{"compound": "otherwise clean GaN(11-20) surface", "system": "reaction H2(g) + C2H5* → H* + C2H6(g) (exchange with a surface group; the molecule's H atom bonds to the surface group's C atom, and the rest of the molecule stays on the surface) at a surface Ga atom, H on an adjacent N, 1.14 nm² surface cell", "method": "transition-state theory on rev-vdW-DF2//r²SCAN+rVV10", "remark": "not checked against measurements", "base-10 logarithm of the per-site rate (s⁻¹, per free site) of barrier crossing from the gas at 1 Torr and 700 °C": -4.0, "base-10 logarithm of the per-site rate (s⁻¹, per free site) of barrier crossing from the gas at 1 Torr and 900 °C": -2.6, "base-10 logarithm of the per-site rate (s⁻¹, per free site) of barrier crossing from the gas at 1 Torr and 1100 °C": -1.7}
{"compound": "amorphous SiN:H containing 20 at.% hydrogen (modeled as Si44N62H26)", "system": "reaction Si-N + HBr → Si-Br + H-N of one molecule with one Si-N bond, at one 1.74 Å bond picked for a low transition state, with the attacked Si bonded to 4 N, and the leaving N to 1 H and 2 Si at angles of 115° and 124° to the bond, before the molecule comes", "method": "r²SCAN+rVV10", "remark": "the glass is a bond-switching model", "Bader charge on Si at the site of attack [e]": 3.06, "Bader charge of the leaving nitrogen [e]": -1.96}
{"compound": "amorphous-phase InGaZnO4", "system": "O atom (bonded to 2 Ga and 1 Zn; 3.16 Å from the defect) at an O vacancy holding two H (charge 0; as two H on metals; the missing O was bonded to 1 Ga and 2 Zn; nearest metals Zn at 1.5 Å, Zn at 2.7 Å, Zn at 2.8 Å, Zn at 3.5 Å and Ga at 3.5 Å)", "method": "HSE06 on r²SCAN geometries", "remark": "such values missed their lab check; a learned potential made the glass; the structure isn't a minimum in HSE06; includes a lasting rearrangement of the glass", "nuclear quadrupole coupling constant C_Q of ¹⁷O [MHz]": 4.91}
{"compound": "hydroxylated α-cristobalite SiO2(101) (single silanols, 4.9 OH/nm²)", "system": "F atom (in FXe; bonded to Xe) of reacted XeF2 (split into FHOXe (with OH from the slab, with no bond to the surface) and F (on Si)), surface coverage 0.61 nm⁻²", "method": "HSE06 ΔSCF on r²SCAN+rVV10 geometries", "remark": "not checked against measurements; other products may be lower", "F 1s binding energy shift relative to F bonded to Xe in gas-phase XeF2 [eV]": -1.73}
{"compound": "gas-phase reaction ReO3Me + HF → ReO3F + CH4", "method": "PBE0-D3(BJ)", "remark": "not checked against measurements; the barrier from the reactants' complex may be much higher", "single-step enthalpy of the transition state relative to separated reactants at 298 K [kJ mol⁻¹]": 127.3, "Eyring activation entropy of one step at 298 K and 1 bar, with separated reactants as reference [J/(mol K)]": -142}
{"compound": "hydroxylated monoclinic ZrO2(-111) with 4.5 bridging OH nm⁻²", "system": "reaction O-H* + HfCp(OMe)3 → O-Hf(C5H5)(OMe)2* + MeOH (HfCp(OMe)3 = (cyclopentadienyl)trimethoxohafnium), 1.33 nm² of surface per supercell", "method": "ωB97M-V//r²SCAN+rVV10", "remark": "r2SCAN+rVV10 missed its lab check on barriers; a lower path may exist", "transition-state energy referenced to the reactants at infinite separation [eV]": -2.54}
{"compound": "amorphous In-Ga-Zn oxide (In:Ga:Zn = 4:2:3)", "system": "O atom (bonded to 1 In, 1 Ga and 1 Zn at 1.87 to 2.04 Å), defect-free, quenched sample 6", "method": "HSE06 on r²SCAN geometries", "remark": "such values missed their lab check; a learned potential made the glass", "nuclear quadrupole coupling constant C_Q of ¹⁷O [MHz]": 5.24}
{"compound": "dication [SnF2(H2O)4]²⁺ in water", "system": "octahedral coordination, spin singlet", "method": "ωB97M-V/SMD//B3LYP-D4 with 12 explicit outer waters", "sum of IAO charges on the outer-shell water molecules [e]": 0.92}
{"compound": "the reaction CHCO* → CH* + CO* on Co(0001)", "method": "RPBE//rev-vdW-DF2", "activation energy (E_a) relative to the adsorbed reactant state [eV]": 0.37}
{"compound": "bare Ru(0001)", "system": "C atom (in C8H20N2Si; bonded to 2 H, N and C; one of 4 alike) of reacted SiH2(NEt2)2 (split into C8H20N2Si (on Ru) and 2 × H (on Ru)), coverage 0.63 per nm²", "method": "RPBE ΔSCF on r²SCAN+rVV10 geometries", "remark": "not checked against measurements; other products may be lower", "core-level C 1s binding-energy shift (relative to C bonded to 2 H, N and C in gaseous SiH2(NEt2)2, after adding the adsorbate-free surface's work function) [eV]": -1.01}
{"compound": "reaction Me-amd* → CH3CNCH3* + CH3N* on Al/Sc-terminated Al3Sc(111)", "system": "Me-amd: N,N'-dimethylacetamidinate", "method": "harmonic transition-state theory on r²SCAN+rVV10//rev-vdW-DF2", "remark": "the same calculation in rev-vdW-DF2 missed its lab check on barriers", "log10 of the forward rate constant in s⁻¹ at 200 °C": 9.8, "log10 of the forward rate constant in s⁻¹ at 300 °C": 10.3, "log10 of the forward rate constant in s⁻¹ at 400 °C": 10.7, "log10 of the backward rate constant in site⁻¹ s⁻¹ at 300 °C and unit coverages": 0.8}
{"compound": "monoclinic (P21/c) HfO2 with Y on 6.25% and Ti on 3.12% of cation sites and compensating vacancies on 1.56% of O sites", "system": "stress-free, Hf29Y2TiO63 SQS supercell, one configuration", "method": "r²SCAN+rVV10", "effective CN of Y": 6.7, "average bond length l_av of Y [Å]": 2.254, "effective CN of Hf": 6.6, "average bond length l_av of Hf [Å]": 2.124, "effective CN of Ti": 5.4, "average bond length l_av of Ti [Å]": 1.969}
{"compound": "amorphous InGaO_x (In/Ga = 1/2)", "system": "O atom (neighbours Ga at 1.85 Å (which has 4 O), Ga at 1.87 Å (4 O), Ga at 1.91 Å (4 O); 2.35 Å from the defect) at an O vacancy (charge +2; the missing O was bonded to 4 Ga; nearest metals Ga at 2.1 Å, Ga at 2.1 Å, Ga at 2.1 Å, Ga at 2.2 Å and Ga at 3.3 Å)", "method": "DFT-r2SCAN", "remark": "not checked against measurements; a learned potential made the glass; without the cell's charged background, about 0.2 eV higher per unit of positive charge; with the core hole its sign may differ", "initial-state chemical shift of the O 1s binding energy from its mean in the defect-free film [eV]": 0.91, "O 1s binding energy shift in the initial-state approximation, relative to the same atom without the defect [eV]": 0.83}
{"compound": "OH-terminated amorphous HfO2 (6.7 OH nm⁻²)", "system": "reaction O-[C6H11]* + HfCl4 → O-HfCl3* + [C6H11]Cl at a full inhibitor layer of 3-hexyne (bound by hexyne + H* → C6H11*; 2.5 per nm²), 1.19 nm² of surface per supercell", "method": "rev-vdW-DF2//r²SCAN+rVV10", "remark": "not checked against measurements; one patch of a glass that a learned potential made", "ΔE, separated reactants → adsorbed products [eV]": -0.71}
{"compound": "α-Al2O3", "space_group": "R-3c", "system": "interstitial H next to interstitial H, charge +1, spin 1/2, about C1 symmetry, nucleus: O with 1 H at 1.76 Å and 4 Al at 1.87 to 2.01 Å, 1.76 Å from the atom with the most spin", "method": "DFT-HSE06", "remark": "this charge is never the stable one", "N_p↑ − N_p↓ in the atom's PAW sphere [electrons]": 0.075}
{"compound": "bare TiN(100)", "system": "reaction Ta(NMe2)5 → Ta(NMe2)4* + NMe2* (Ta(NMe2)5 = pentakis(dimethylamido)tantalum), 1.16 nm² cell, gas at 10 Pa", "method": "transition-state theory on r²SCAN+rVV10", "remark": "this method missed its lab check on sticking probabilities; crowded by its periodic images; the product can fall back, so it assumes a further step that takes 1 s", "common logarithm of the net per-site reaction rate in s⁻¹ at 150 °C, competition from other reactions ignored": -0.7, "common logarithm of the net per-site reaction rate in s⁻¹ at 250 °C, competition from other reactions ignored": -1.8, "common logarithm of the net per-site reaction rate in s⁻¹ at 350 °C, competition from other reactions ignored": -4.4, "common logarithm of the net per-site reaction rate in s⁻¹ at 450 °C, competition from other reactions ignored": -6.3}